DFT results

[scalar-relativistic r2SCAN] isolated neutral C–Mo diatomic system, μ < 0 if Mo is δ−, lowest-energy electronic solution found: dipole at 1.5 Å internuclear separation = 4.97 D